compound	space group	case	functional	remark	result	expt.
ScAg₃C	Pm-3m	-	PET-OMat-S (machine-learned potential)	without LO-TO splitting	top optical phonon 437 cm⁻¹	-
TiMo	Cmmm	-	PET-OMat-S (machine-learned potential)	without LO-TO splitting	top optical phonon 221 cm⁻¹	-
Ga₄TeSe₂S	P3m1	P3m1 ordering, 12% unlike pairs	LDA	doubtful: it includes the strain energy of another functional's geometry	energy relative to the P3m1 order with 25% unlike pairs 0.317 meV/atom	-
RbBiF₆	R-3	-	GW (G₀W₀@PBE)	-	theoretical smallest direct gap 6.872 eV	-
NiFe	Fmmm	+1% uniaxial strain along [100]	SevenNet-0 (machine-learned potential)	-	energy relative to the unstrained cell 0.444 meV/atom; uniaxial stress, positive in tension 1.214 GPa	-
PtS2	-	sheet, +1% biaxial strain in its plane	GFN1-xTB (tight binding)	-	hole mass (harmonic mean over directions) 1.774 m_e; energy relative to the unstrained cell 1.913 meV/atom; mean in-plane stress, positive in tension 0.784 N/m	-
B1 HfC	-	-	GGA-PBEsol	-	Poisson's ratio (Hill average) 0.199; longitudinal speed of sound in a polycrystal 6.288 km/s; transverse speed of sound in a polycrystal 3.854 km/s; elastic Debye temperature 550.1 K	Poisson's ratio 0.18 (298 K), Debye temperature 553 K (from elastic constants, per gram-atom basis, average or preferred value)
AlBN₂	P3m1	-3.6% equibiaxial strain in (0001), other strain components zero	GW (G₀W₀@PBE)	-	theoretical band gap 5.1 eV	-
CsPb₂Br₅	I4/mcm	-	LDA	-	hole mass (harmonic mean over directions) 1.159 m_e	-
Cd₂SSe	P-4m2	-	SevenNet-0 (machine-learned potential)	-	elastic constant C44 19.93 GPa; Poisson's ratio (Hill average) 0.366; longitudinal speed of sound in a polycrystal 3.647 km/s; transverse speed of sound in a polycrystal 1.679 km/s; elastic Debye temperature 185.2 K	-
2H-GaAs	-	under biaxial strain of -1.5% in the (0001) plane	RPBE	-	lowest optical phonon at the zone centre (negative if imaginary) 57.67 cm⁻¹	-
La₂RuAlO₆	R-3	ε_[0001] = -0.5%, uniaxial	GGA-PBEsol	-	net moment 0.1 μB per atom	-